DFT results

Mg5Bi in R32, (10-10) surface, 4.8 Å film by r2SCAN+D3(BJ)-ATM => electron work function 3.58 eV